First-principles data

We ran RPBE on Cd3HgSTe3 [Pm] (+0.5% biaxial strain in the (100) plane) and found that its energy relative to the unstrained cell is 0.403 meV/atom and its mean in-plane stress, positive in tension is 0.351 GPa. When AlInN2 [No. 156] ([0001] axis strained by +1%, remaining dimensions unchanged) is calculated with SevenNet-l3i5 (machine-learned potential), the energy relative to the unstrained cell is 1.171 meV/atom and the uniaxial stress, positive in tension is 2.814 GPa. We ran rev-vdW-DF2 on Ga4Tl4SSe7 [No. 6] (under biaxial strain of +1% in the (001) plane) and found that its energy relative to the unstrained cell is 1.153 meV/atom and its mean in-plane stress, positive in tension is 0.690 GPa. When W4S3Se5 [No. 8] (+1.5% uniaxial deformation along [010]) is calculated with GFN1-xTB (tight binding), the energy relative to the unstrained cell is 2.244 meV/atom and the uniaxial stress, positive in tension is 2.595 GPa.